Calculations on hexagonal Ga2Pr2I (P63/mmc) with rev-vdW-DF2 yield an energy of formation of -0.92 eV/atom.

Calculations on the tetragonal SnCdTl2Te4 (3 2 1) surface (I-42m) with r²SCAN yield a surface energy of 0.25 J/m2.

Calculations on orthorhombic ScGeSi (Cmcm) with r²SCAN yield an energy of formation of -0.55 eV/atom.

Calculations on NiSiO3 (C2/c) with r2SCAN+U yield an energy of formation of -2.35 eV/atom.

With DD-r2SCANH with spin-orbit coupling, we obtain for monoclinic MgAg2SiSe3S (Cm) an excess of the least direct gap over the band gap by DD-r2SCANH of 0.06 eV.

Calculations on tetragonal GaCoHf4 (P4/nbm) with r²SCAN yield a net moment of 0.03 μB/atom.

With HSE06+D3, we obtain for rhombohedral Ca2TeI2 (R-3m) a volume of 35.0 Å³/atom.

Calculations on monoclinic Dy3Pr2Si4 (P21/c) with r²SCAN yield a volume of 24.4 Å³/atom.

With r²SCAN, we obtain for orthorhombic CoWB (Pnma) a shear modulus of 215 GPa and a Young's modulus of 537 GPa.

Calculations on monoclinic Zr2HfO (C2/c) with r²SCAN yield a density of 8.84 g/cm³, an energy above competing phases of 6 meV/atom, a cohesive energy of 6.64 eV/atom and a states at Fermi level of 0.30 per eV per atom.

Calculations on tetragonal Ti3Ge2 (P4/mbm) with GGA-PBEsol yield a shear modulus of 97 GPa and a Young's modulus of 238 GPa.

With r2SCANh, we obtain for tetragonal ordered Mg0.5Cd0.5Ga2S4 (P-4) an energy of formation of -0.99 eV/atom.

With r²SCAN, we obtain for hexagonal Hf3GaN2 (P63/mmc) a net moment of 0.00 μB/atom.

With r²SCAN, we obtain for Gd2Hf2O7 (Fd-3m) a density of 8.90 g/cm³, an energy above competing phases of -1 meV/atom and a cohesive energy of 7.49 eV/atom.

Calculations on Bi3SbO7 (P-1) (gap: G0W0) with MPB, on r2SCAN with the gap of G0W0@r2SCAN yield a shortest wavelength at which a waveguide's dispersion is anomalous of 625 nm.

With r²SCAN, we obtain for cubic MnMg6O8 (Fm-3m) an energy of formation of -2.82 eV/atom.